DFT results

DFT-PBEsol gives monoclinic ordered Al₂S₂Se₀.₅Te₀.₅ in C2/m an average distance from the Al site to its 5 nearest neighbors of 2.667 Å.